Calculated properties

We ran RPBE//r2SCAN+rVV10 on the reaction Si2H5* → SiH2* + SiH3* (decomposition of an adsorbed fragment; the group's SiH3 moves to a surface Si atom that is two bonds from its site, and its Si atom bonds to a surface Ge atom that is two bonds from its site) at the two atoms of one dimer (Si-Si2H5 and Si-H) on otherwise clean pseudomorphic Si0.5Ge0.5(001)-2×1 on Si (−2.0% in-plane strain) (lateral cell area of 2.36 nm²) (remark: r2SCAN+rVV10 missed its lab check on barriers; a lower path may exist; one random arrangement of the alloy; other bonds change too; the product isn't quite the equation's; the reference surface isn't in its lowest form) and found that its activation energy of the reverse reaction is 0.29 eV.

We ran DFT (r2SCAN) on Rh on a lattice site in wolfram (W) in Im-3m and found that its partial charge on rhodium from Bader analysis is -0.85 e, its Rh magnetic moment is 0 Bohr magnetons, its relaxation volume is -1.4 Å³ and its closest Rh-W contact is 2.77 Å.

When AlH(CH3)2* dissociation to Al(CH3)2* + H* on the Al/Ni termination of NiAl(110), EtCp-precovered at 3.0 nm⁻² (lateral cell area: 1.64 nm²) is calculated with optB88-vdW//rev-vdW-DF2 (remark: the same calculation in rev-vdW-DF2 missed its lab check on clean surfaces' barriers; the layer rearranges into a higher form than its reference, and a lower one may exist; any barrier to entering the layer is left out), the apparent activation barrier, referenced to the gas-phase reactant is -1.08 eV.

We ran harmonic transition-state theory on r2SCAN+rVV10//rev-vdW-DF2 on the reaction Ir(EtCp)(chd)* → Ir(cyclo[CH2CHCHCHCHCH])(EtCp)* + H* on Ir(100) (chd: 1,3-cyclohexadiene) (remark: the same calculation in rev-vdW-DF2 missed its lab check on barriers) and found that its log₁₀ of the surface reaction probability per collision from the gas phase at 300 °C is 0.0.

When a Si atom (bonded to 3 O at 1.62 to 1.64 Å and 1 Si at 2.41 Å; 1.2 Å from the defect's centre; 4.0 Å into the amorphous SiO2 from the interface) at an O vacancy (charge 0; 3.4 Å into the amorphous SiO2 from the interface) in a stack of SiO2 on Si0.75Ge0.25(110) strained to Si is calculated with r2SCAN ΔSCF on HSE06 geometries (remark: atoms' shifts narrowly missed their lab check; one small model of the interface; the frozen core made Si's shifts 12% too large in test molecules; includes this model's interface dipole), the Si 2p binding energy shift referenced to the average in the interior of defect-free Si0.75Ge0.25 is 3.36 eV.

When an O atom (neighbours Zn at 1.96 Å (which has 4 O), In at 2.04 Å (5 O), In at 2.13 Å (6 O)) in amorphous In-Zn oxide (In:Zn = 2:1) (defect-free, quenched sample 6, 1 eV broadening, energy scale calibrated to ZnO's measured peak) is calculated with r2SCAN with half a core hole (remark: such values missed their lab check; a learned potential made the glass), the O K-edge absorption threshold (taken at a cross-section of 0.25 Mb) is 531.44 eV, the O K-edge XAS centroid (528–548 eV) is 538.41 eV, the energy of the 1st of 3 peaks in the oxygen K-edge X-ray absorption spectrum is 533.5 eV, the energy of the 2nd of 3 peaks in the O K-edge XANES is 537.3 eV and the hν at O K-edge XAS peak 3 of 3 is 545.6 eV.

We ran rev-vdW-DF2 on gaseous La(C11H20NO2)3 (C11H20NO2 has SMILES COCCN=C(C)C=C([O-])C(C)(C)C) (derived from a hypothetical crystal (space group P21/c, 4 formula units per primitive cell) with the packing of the Gd analogue) and found that its molecular dipole moment is 4.28 D, its average length of the La–O bonds is 2.515 Å and its average length of the La–N bonds is 2.741 Å.

We ran binary-encounter-Bethe (BEB) theory on Hartree-Fock orbitals with an ωB97M-V threshold on gaseous Pb(OH)4 (name: tetrahydroxolead) (remark: this method missed its lab check; too low, as an outer core shell is left out) and found that its peak electron-impact TICS is 9.85 Å².

When wurtzite-type Al0.75Sc0.25N containing O at 6.25% of anion sites and charge-balancing cation vacancies at 2.08% of cation sites ((0001) thin film, in-plane biaxial strain 0%, one Al35Sc12N45O3 quasirandom supercell, homogeneous ferroelectric switching along the path through the planar h-BN-like configuration) is calculated with r2SCAN+rVV10 (remark: this method missed its lab check; real films switch at far lower fields), the intrinsic switching field from the maximum slope of the energy path, forward is 28.1 MV/cm and the intrinsic E_c from the steepest slope of the path (backward) is 26.7 MV/cm.

We ran G0W0@ωB97X-D3(BJ)//ωB97X-D3(BJ) on gaseous PdCp (name: (cyclopentadienyl)palladium) (remark: not checked against measurements; a structure keeps a stray imaginary mode) and found that its binding energy of occupied level 7, counted from the highest, with levels of like energy grouped is 9.5 eV, its binding energy of occupied level 8, counted from the highest, with levels of like energy grouped is 10.0 eV, its binding energy of occupied level 9, counted from the highest, with levels of like energy grouped is 10.2 eV, its binding energy of occupied level 10, counted from the highest, with levels of like energy grouped is 10.7 eV, its binding energy of occupied level 11, counted from the highest, with levels of like energy grouped is 12.9 eV and its binding energy of occupied level 12, counted from the highest, with levels of like energy grouped is 12.9 eV.

When Cr on Al's site in Al2SbAs in P-4m2 (an ordered alloy, with the pure elements as reservoirs) is calculated with hybrid DFT (HSE06) (remark: a hybrid suits this metal reservoir poorly; not checked against measurements), the defect formation energy E^f for a mid-gap Fermi level is 1.42 eV, the defect charge state q (E_F at midgap) is 0.00 e, the defect formation energy of the 0 charge state for E_F at the valence band edge is 1.42 eV and the defect formation energy of the -1 charge state for E_F at the valence band edge is 2.21 eV.

When an O atom (bonded to 4 In; 3.91 Å from the defect) at an O vacancy with one H 4.6 Å away (charge -1; as H on metal; the missing O was bonded to 3 In and 1 Zn; the metals nearest to the vacant site are In at 1.7 Å, In at 2.3 Å, In at 2.5 Å, In at 2.5 Å and Zn at 3.5 Å) in amorphous InZnO_x (In/Zn = 1/1) is calculated with DFT (r2SCAN) (remark: not checked against measurements; a learned potential made the glass; it may ionize in a larger cell; metals trap two of the electrons, and in HSE06 such forms are almost never as stable as charge +1; without the cell's charged background, about 0.2 eV higher per unit of positive charge; with the core hole its sign may differ), the O 1s XPS binding energy shift (initial-state approximation) referenced to the mean of all O sites in the defect-free film is 0.24 eV and the initial-state O 1s core-level binding energy shift relative to the same atom in the defect-free structure is -0.01 eV.